According to HSE06, the (110) CrGa₂Ir surface [Fm3̄m, #225] (film thickness 4.3 Å) (remark: doubtful: it includes the strain energy of another functional's geometry) has a surface energy of 1.26 J/m².

At the AM05 level, the (101̄0) Ga₂GeRh₂ surface [P3̄m1, #164] (film thickness 10.7 Å) (remark: doubtful: it includes the strain energy of another functional's geometry) shows a surface energy of 1.65 J/m².

At the r2SCAN level, the (101̄1) BaCa₂Mg₂Sn₂ surface [R3̄m, #166] (film thickness 13.0 Å) shows a surface energy of 0.82 J/m².

At the HSE06 level, the (100) Au₂RhY surface [I4/mmm, #139] (film thickness 6.0 Å) (remark: doubtful: it includes the strain energy of another functional's geometry) shows a surface energy of 1.71 J/m².

According to TM, the (100) MgN₂Zr surface [Pnma, #62] (film thickness 9.6 Å) (remark: doubtful: it includes the strain energy of another functional's geometry) has a surface energy of 1.58 J/m².

At the r2SCAN level, the (100) AlN₆Sc₄Y surface [C2/m, #12] (film thickness 9.5 Å) (remark: doubtful: the cell's symmetry or starting geometry may have kept it from a lower structure) shows a surface energy of 2.74 J/m².

At the PET-OMAD-S (machine-learned potential) level, the (001) NSc₂ surface [I4₁/amd, #141] (film thickness 7.1 Å) shows a surface energy of 1.20 J/m².

At the HISS level, the (001) AmI₂ surface [P2₁/c, #14] (film thickness 7.6 Å) (remark: doubtful: it includes the strain energy of another functional's geometry) shows a surface energy of 0.32 J/m².

According to r2SCAN, the (100) surface of Hg3ZnSe4 [I-42m] (9.0 Å film) has a surface energy of 0.43 J/m².

At the optB88-vdW level, the (001) Mo₂Ta₅ surface [C2/m, #12] (film thickness 21.5 Å) (remark: doubtful: it includes the strain energy of another functional's geometry) shows a surface energy of 3.09 J/m².

According to r2SCAN, the (110) Al₅CuIr₄ surface [P4/mmm, #123] (film thickness 4.2 Å) has a surface energy of 2.10 J/m².

At the MACE-MPA-0 (machine-learned potential) level, the (001) Cl₄Gd₂S surface [C2/c, #15] (film thickness 3.4 Å) shows a surface energy of 0.36 J/m².

At the LDA level, the (100) AlIn₄N₅ surface [I4̄m2, #119] (film thickness 6.9 Å) (remark: doubtful: it includes the strain energy of another functional's geometry) shows a surface energy of 1.71 J/m².

At the r2SCAN+SOC level, the (101) SbSc₂ surface [P4/nmm, #129] (film thickness 7.3 Å) (remark: doubtful: it includes the strain energy of another functional's geometry) shows a surface energy of 1.49 J/m².

At the HSE06 level, the (001) Ir₅Rh₄ surface [I4/mmm, #139] (film thickness 7.6 Å) (remark: doubtful: it includes the strain energy of another functional's geometry) shows a surface energy of 3.22 J/m².

At the HSE06 level, the (010) BaCuSe₃Y surface [P2₁/m, #11] (film thickness 8.2 Å) shows a surface energy of 0.61 J/m².